When ScSbS3 (R3m) is calculated with the RPA on parting layers (on PBEsol's orbitals, with r2SCAN+rVV10's spacing and relaxation), the ACFDT-RPA exfoliation energy E_exf is 20.3 meV Å⁻².
We ran the RPA on parting layers (on PBEsol's orbitals, with r2SCAN+rVV10's spacing and relaxation) on PbLaO2Cl (No. 107) and found that its ACFDT-RPA exfoliation energy E_exf is 24.7 meV Å⁻².
We ran the RPA on parting layers (on PBEsol's orbitals, with r2SCAN+rVV10's spacing and relaxation) on DyPoBr (No. 59) and found that its ACFDT-RPA exfoliation energy E_exf is 10.9 meV Å⁻².
We ran the RPA on parting layers (on PBEsol's orbitals, with r2SCAN+rVV10's spacing and relaxation) on NaSn(HPO4)F (No. 62) and found that its ACFDT-RPA exfoliation energy E_exf is 26.2 meV Å⁻².
When beta-SnS (Cmcm) is calculated with the RPA on parting layers (on PBEsol's orbitals, with r2SCAN+rVV10's spacing and relaxation), the ACFDT-RPA exfoliation energy E_exf is 28.9 meV Å⁻².
When TmBiPo3 (No. 160) is calculated with the RPA on parting layers (on PBEsol's orbitals, with r2SCAN+rVV10's spacing and relaxation), the ACFDT-RPA exfoliation energy E_exf is 25.5 meV Å⁻².
When ZrNI (R-3m) is calculated with the RPA on parting layers (on PBEsol's orbitals, with r2SCAN+rVV10's spacing and relaxation), the ACFDT-RPA exfoliation energy E_exf is 14.1 meV Å⁻².